Computed values

formula	space group	system	theory	remark	electron affinity [eV]
BaCaCdAs2(100) surface	Cmc2_1, orthorhombic	4.4 Å film	TM	-	1.82
Sc2S2BrI	-	nanosheet	HSE	doubtful	4.01
K2SCl6(110) surface	C2/m, monoclinic	11.1 Å film	r2SCAN+D3(BJ)	-	4.22
YHSe2	-	sheet	TASK	-	3.42
MgBi2O6	P42/mnm	(001) surface, 9.8 Å film	GGA-PBEsol	-	6.56
ScSiSe3	-	Ge substituting for Si in a sheet, 1 in 8	GGA-PBEsol	-	4.94
Hf3TiS8	R-3m, rhombohedral	nanosheet, 1 layer	rVV10	-	5.62
Li6NCl3(11-20) surface	P-3m1, trigonal	7.2 Å film	r²SCAN	-	1.45
CsYCdBr6(11-20) surface	P312, trigonal	7.2 Å film	SOGGA	-	3.26
MgCdSTe	R3m	(11-20) surface, 6.5 Å film	r²SCAN	-	3.46
InGaS2	Cm, monoclinic	nanosheet, 2 layers	DFT-LDA	doubtful	3.81
GaAl2PSb2(010) surface	Cm, monoclinic	10.5 Å film	r2SCAN+D3(BJ)-ATM	-	4.25
Ca2GaGeAs(010) surface	P2_1/m, monoclinic	8.3 Å film	HSE12	-	3.50
BiSeBr	P6_3mc, hexagonal	nanosheet, 3 layers	PBEsol+D3	doubtful	5.57
TlSe-type InGaTe2(100) surface	-	12.4 Å film	r²SCAN	-	4.83
NaC(010) surface	Immm, orthorhombic	16.2 Å film	DFT-LDA	-	2.15